Q: What does HISS give for a (100) slab of MgAc2O4 (space group I4/mmm, No. 139) (7.9 Å thick layer) (remark: doubtful: it includes the strain energy of another functional's geometry)?
A: The surface energy is 1.10 J/m2.

Q: What does PBEsol give for Al_V in SrVSi2O7 (space group P2_1/m, No. 11) (1/4 substitution) (remark: doubtful: it relaxed to a cell whose proportions differ from the given one's by over 8%)?
A: The net spin moment of the cell is 2 μB and the largest spin moment on one atom is 0.506 μB.

Q: What does mBEEF give for a (100) slab of NiAl2 (space group I4/mmm, No. 139) (10.0 Å thick layer) (remark: doubtful: it includes the strain energy of another functional's geometry)?
A: The surface energy is 1.65 J/m2.

Task: estimate the PBEsol result for Ni5Hg (space group Cmmm, No. 65).
Answer: lattice constant a 3.632 Å, lattice constant b 10.79 Å, lattice constant c 3.623 Å, mean distance to the nearest neighbour 2.465 Å and mean distance from Hg to its 12 nearest neighbours 2.605 Å

Q: What does r2SCAN+rVV10 give for a (100) slab of Ti4Mo (space group I4/m, No. 87) (7.2 Å thick layer)?
A: The density of states within about 0.2 eV of the Fermi level is 1.361 states/eV per atom.

Q: What does optB88-vdW give for Zn_Al (site 3 of 3) in Sr2Au3AgAl4 (space group C222, No. 21) (1/12 substitution)?
A: The density of states within about 0.4 eV of the Fermi level is 0.483 states/eV per atom.

Task: estimate the HSE12 result for a (010) slab of Cu2CdIn2Se5 (space group Cm, No. 8) (6.2 Å thick layer) (remark: doubtful: it includes the strain energy of another functional's geometry).
Answer: surface energy 0.48 J/m2

Q: What does rigid-ion Morse (force field) give for Zn2Ge3O8 (space group C2/m)?
A: The shear modulus (Hill average) is 62.53 GPa, the Young's modulus (Hill average) is 166.5 GPa, the Poisson's ratio (Hill average) is 0.332, the longitudinal speed of sound in a polycrystal is 6.509 km/s, the transverse speed of sound in a polycrystal is 3.267 km/s and the elastic Debye temperature is 499.9 K.

Q: What does MGGAC give for Ni6AuAg3In2 (space group P3m1)?
A: The density of states within about 0.4 eV of the Fermi level is 0.921 states/eV per atom.

Q: What does r2SCAN give for the (100) surface of RbKSb2S4 (space group C2) (15.2 Å film)?
A: The ionization potential is 4.65 eV.

Task: estimate the WC result for a (0001) slab of Rh2Pt (space group P-3m1, No. 164) (19.9 Å thick layer).
Answer: density of states within about 0.2 eV of the Fermi level 1.700 states/eV per atom

Q: What does optB88-vdW give for a (100)-oriented slab of RhPt5 (≈10 Å thick, Pt → Ni substitution at the outermost Pt sites)?
A: The magnetic moment is 0.51 μB/atom.

Task: estimate the PBEsol result for neutral Nb_i in Ba3YNb2O9 (space group P-3m1, No. 164) (30-atom cell, chemical potentials of the pure elements).
Answer: formation energy 5.73 eV

Q: What does PBEsol+DMFT give for Re substituting for Ti in rock-salt TiN (space group Fm-3m) (1 in 16)?
A: The largest lasting moment of a d shell in the paramagnet is 0.123 μB and the largest instantaneous moment of a d shell is 1.426 μB.

Q: What does TASK give for VCr4Ir5 (space group P4/mmm, No. 123)?
A: The density of states within about 0.4 eV of the Fermi level is 0.906 states/eV per atom.

Q: What does BEEF-vdW give for a (100) slab of Zr2FeSi2 (space group P4/mbm, No. 127) (12.3 Å thick layer)?
A: The density of states within about 0.2 eV of the Fermi level is 0.690 states/eV per atom.

Task: estimate the r2SCAN result for neutral Vac_Zr (site 1 of 2) in Zr2MoN3 (space group C2/m, No. 12) (36-atom host supercell).
Answer: mean outward shift of the defect site's first shell of neighbours 0.093 Å and largest shift of a host atom 0.114 Å

Q: What does PBEsol give for neutral Se_i in KCr5Se8 (space group C2/m, No. 12) (28-atom host supercell)?
A: The net spin moment of the cell is 30 μB and the largest spin moment on one atom is 2.942 μB.

Q: What does r2SCAN+D3(BJ) give for Na substituting for Lu (site 2 of 2) in Lu2SiO5 (space group P21/c) (1 in 8)?
A: The net spin moment of the cell is 2 μB and the largest spin moment on one atom is 0.464 μB.

Q: What does HSEsol give for a sheet of Po2Bi2S (space group R-3m) (1 layer)?
A: The calculated band gap is 1.02 eV.

Q: What does HSE06 give for Cr substituting for Fe in FeB4 (space group Pnnm) (1 in 8)?
A: The density of states within about 0.4 eV of the Fermi level is 0.104 states/eV per atom.

Task: estimate the N12 result for Ga substituting for Si in Ag2CdSiSe2Te2 (space group C2) (1 in 4).
Answer: calculated widest gap near the Fermi level 0.427 eV and calculated gap between filled and empty levels 0.000 eV

Q: What does r2SCAN give for PtAuAg2 (space group P-6m2)?
A: The lattice constant a is 2.837 Å, the lattice constant c is 9.592 Å, the density is 15.10 g/cm³, the mean distance to the nearest neighbour is 2.837 Å and the shortest distance between two atoms is 2.837 Å.

Q: What does PBEsol give for Si_As in In7As2Sb5 (space group C2/m, No. 12) (1/6 substitution) (remark: doubtful: it relaxed to a cell whose proportions differ from the given one's by over 8%)?
A: The substitution energy is 0.98 eV.